1. adsorbed CH2 on an unsupported MoS2 monolayer, coverage 0.72 × 10¹⁴ cm⁻², molecular state: r2SCAN+rVV10 shortest interfacial C-S bond, adsorbate C to substrate S 1.64 Å, largest C-H bond length change upon adsorption 0.003 Å